Relaxed structures from a DFT study of the gas-phase protolysis TaF5 + CH3CH2OH → Ta(CH3CH2O)F4 + HF

They can include metastable forms and fragments. Learned potentials proposed many of the starting structures.

A free molecule (2 C, 4 F, 5 H, 1 O and 1 Ta atoms, singlet), relaxed in ωB97X-D3(BJ):
13
pbc="F F F"
Ta 1.544 0.27 1.1
C -1.511 0.339 -1.025
H -1.917 0.857 -0.142
H -0.804 1.013 -1.53
H -2.344 0.126 -1.713
C -0.836 -0.958 -0.627
H -1.529 -1.637 -0.105
H -0.426 -1.489 -1.5
O 0.253 -0.716 0.265
F 3.232 0.093 0.307
F 2.096 -1.02 2.365
F 0.899 1.279 2.542
F 1.344 1.843 0.062

The reactants' complex (2 C, 5 F, 6 H, 1 O and 1 Ta atoms, singlet), relaxed in ωB97X-D3(BJ):
15
pbc="F F F"
Ta -0.861 1.169 -1.362
F 0.912 1.653 -0.942
F -1.103 1.981 -3.009
F -0.197 -0.44 -2.11
F -1.481 2.652 -0.378
F -2.53 0.316 -1.105
C 1.161 -1.52 0.768
H 2.08 -1.763 1.324
H 1.411 -1.417 -0.298
H 0.462 -2.363 0.885
C 0.575 -0.234 1.311
H 0.312 -0.308 2.378
H 1.253 0.616 1.176
O -0.638 0.144 0.602
H -1.354 -0.486 0.76
